Computed values

Sr2Rh5Cu12 in R-3m by r2SCAN -> minimum rhodium–copper bond distance d_min 2.50 Å, shortest Rh–Rh distance 2.51 Å, minimum strontium–rhodium bond distance d_min 3.11 Å
WIrB4 in P-6m2 by r2SCAN -> shortest B–B distance 1.84 Å, minimum iridium–boron bond distance d_min 2.19 Å, minimum tungsten–boron bond distance d_min 2.21 Å